Calculated properties

At the DFT (r2SCAN) level, TaHfC [P3m1, #156] shows a density of states within about 0.2 eV of the Fermi energy of 0.845 states/eV per atom and a ⟨vF⟩ of 3.242 10⁵ m/s.
According to r2SCAN+rVV10, Al2NP [P-3m1, #164] has a density of states within about 0.2 eV of the Fermi energy of 0.278 states/eV per atom and a ⟨vF⟩ of 10.49 10⁵ m/s.
According to DFT (PBEsol), LaScGe [I4/mmm] has a density of states within about 0.2 eV of the Fermi energy of 1.272 states/eV per atom.
At the DFT (PBEsol) level, LuCo2GeSi [I4mm, #107] (using the LaCo2GeSi cell parameters) shows a density of states within about 0.2 eV of the Fermi energy of 0.696 states/eV per atom.